crystal	space group	method	enthalpy of mixing ΔH_mix from the I4/mmm end members Sr2Ca2Bi2S and Ba2Ca2Bi2S [meV atom⁻¹]
Bi2Ca2SrBaS	Fmm2, no. 42	HSE06	1.714